r2SCAN+rVV10 predicts that a bilayer of PtSSe (S-Pt-Se from the bottom) on PtSe2 sliding from AbC AcB to AbC BaC stacking (sites lettered from the bottom, anions in capitals, strained to a common lattice) (remark: not checked against measurements) has an interlayer binding energy per area in AbC BaC stacking of 21.13 meV Å⁻², an interlayer sliding barrier, starting from the AbC BaC stacking of 31.34 meV per unit cell, a ΔEb/A for sliding out of AbC BaC stacking of 2.722 meV Å⁻², an interlayer sliding barrier, starting from the AbC AcB stacking of 20.81 meV per unit cell and a max. interlayer shear stress τ_max leaving AbC BaC stacking order of 625 MPa.
rev-vdW-DF2 predicts that a parallel bilayer of CdI2-type CaCl2 sliding from AbC AbC to AbC BcA stacking (sites labeled bottom to top, uppercase for anions and lowercase for cations) (remark: not checked against measurements; this method probably binds layers somewhat too strongly) has an interlayer binding energy (in AbC BcA stacking) of 10.29 meV/Å², a sliding barrier starting from the AbC BcA stacking configuration of 21.27 meV per unit cell, a sliding barrier per area (out of AbC BcA stacking) of 1.479 meV/Å² and an interlayer slip barrier from AbC AbC stacking of 10.01 meV per unit cell.